With r²SCAN molecular dynamics, we obtain for the recoil ejection of SiCl from the surface of chlorine-terminated Si<sub>0.5</sub>Ge<sub>0.5</sub> (100) in the 2×1 reconstruction with singly capped dimer atoms (kick along the outward normal to the group SiCl as a whole, which has 1 Si-Si and 2 Si-Ge bonds to the surface and whose Si lies 2.05 Å below the highest atom, 1.22 nm² cell at 0 K, one trajectory after a recoil of 7.958 eV) a magnetisation integrated within the SiCl group's atomic spheres at t = 12.23 fs of 0.00 μ_B, a magnetisation integrated within the SiCl group's atomic spheres at t = 23.89 fs of 0.00 μ_B, a magnetisation integrated within the SiCl group's atomic spheres at t = 37.22 fs of 0.22 μ_B, a magnetisation integrated within the SiCl group's atomic spheres at t = 57.04 fs of 0.11 μ_B, a magnetisation integrated within the SiCl group's atomic spheres at t = 74.9 fs of 0.09 μ_B and a magnetisation integrated within the SiCl group's atomic spheres at t = 99.19 fs of 0.12 μ_B.